Simulation summary

* Li2La3Se4 [R-3m], spin-orbit: if heavy: r2SCAN meta-GGA ρph(300 K) along the most conductive axis 48.53 μΩ-cm, ratio of the resistivity along the least conductive direction to that along the most conductive 29.46, phonon contribution to the resistivity at 77 K from Ziman's formula with the r2SCAN functional and any spin-orbit coupling (SOC) correction 14.77 μΩ-cm, phonon-limited TCR at 300 K (r2SCAN, including any SOC correction) 0.346 % per K, Drude relaxation time at 300 K (r2SCAN, with any spin-orbit correction) 6.0 fs, plasma frequency (r2SCAN, with any SOC correction) 3.38 eV
* Ag3Cu3Ta2Te8 [R3m], temperature: 300: Boltzmann equation in PET-MAD, on a structure that the potential relaxed and DFT didn't coherence fraction κC/κL at 300 K (MLIP, BTE) 6.45 %, four-phonon scattering fraction for heat-carrying phonons at 300 K (BTE, MLIP) 26.8 %, mean free path above which phonons carry half of the heat at 300 K (Boltzmann transport, machine-learned potential) 48.6 nm, 300 K lattice thermal conductivity (LTC) along a from the Peierls–Boltzmann equation using a machine-learned potential 1.12 W m-1 K-1, lattice thermal conductivity along the b axis at 300 K from the Boltzmann transport equation with a machine-learning potential 1.12 W m-1 K-1, lattice thermal conductivity along the c axis at 300 K (BTE, MLIP) 1.42 W m-1 K-1
* CsAgF₂ [P4/mmm]: r2SCAN meta-GGA formation energy per atom -2.00 eV atom⁻¹
* ordered Ga₀.₂Al₀.₈N [R3m]: HSE06 hybrid DFT mean atomic volume 10.6 Å³ per atom